Calculated properties

## cubic CoIn (Pm-3m)
PBEsol+DMFT results
largest long-lived d-shell local moment in the paramagnetic state: 0.382 μ_B
highest instantaneous on-site magnetic moment of the d electrons: 1.419 μ_B
mass enhancement m*/m: 1.862

## trigonal TiSi4C5 (P3m1)
PBEsol+DMFT results
largest long-lived d-shell local moment in the paramagnetic state: 0.049 μ_B
highest instantaneous on-site magnetic moment of the d electrons: 1.466 μ_B

## hexagonal BaRh2Zn3 (P6/mmm)
PBEsol+DMFT results
largest long-lived d-shell local moment in the paramagnetic state: 0.022 μ_B
highest instantaneous on-site magnetic moment of the d electrons: 0.962 μ_B
mass enhancement m*/m: 1.061

## orthorhombic NbV2Si6 (C222)
PBEsol+DMFT results
largest long-lived d-shell local moment in the paramagnetic state: 0.210 μ_B
highest instantaneous on-site magnetic moment of the d electrons: 1.842 μ_B
mass enhancement m*/m: 1.182

## orthorhombic FePtNi2B2 (Fmm2)
PBEsol+DMFT results
largest long-lived d-shell local moment in the paramagnetic state: 1.209 μ_B
highest instantaneous on-site magnetic moment of the d electrons: 2.075 μ_B
mass enhancement m*/m: 2.073

## PdAlO2 (R-3m)
PBEsol+DMFT results
largest long-lived d-shell local moment in the paramagnetic state: 0.066 μ_B
highest instantaneous on-site magnetic moment of the d electrons: 0.879 μ_B
mass enhancement m*/m: 1.232

## trigonal Co2GaGe2 (P-3m1)
PBEsol+DMFT results
largest long-lived d-shell local moment in the paramagnetic state: 0.075 μ_B
highest instantaneous on-site magnetic moment of the d electrons: 1.344 μ_B
mass enhancement m*/m: 1.272

## wolframite-type NiMoO4 (P2/c)
PBEsol+DMFT results
remark: not the ground state
largest long-lived d-shell local moment in the paramagnetic state: 1.838 μ_B
highest instantaneous on-site magnetic moment of the d electrons: 1.888 μ_B

## hexagonal Sr2NiCuSb2 (P-6m2), +1.2% equibiaxial strain in (0001)
PBEsol+DMFT results
largest long-lived d-shell local moment in the paramagnetic state: 0.387 μ_B
highest instantaneous on-site magnetic moment of the d electrons: 0.953 μ_B
mass enhancement m*/m: 2.048

## hexagonal CuS (P63mc), -1.2% equibiaxial strain in (0001)
PBEsol+DMFT results
largest long-lived d-shell local moment in the paramagnetic state: 0.033 μ_B
highest instantaneous on-site magnetic moment of the d electrons: 0.556 μ_B
mass enhancement m*/m: 1.039

## cubic Mo6SnPt (Pm-3)
PBEsol+DMFT results
largest long-lived d-shell local moment in the paramagnetic state: 0.049 μ_B
highest instantaneous on-site magnetic moment of the d electrons: 1.773 μ_B
mass enhancement m*/m: 1.100

## trigonal ordered MoS0.5Te1.5 (P-3m1)
PBEsol+DMFT results
largest long-lived d-shell local moment in the paramagnetic state: 0.052 μ_B
highest instantaneous on-site magnetic moment of the d electrons: 1.781 μ_B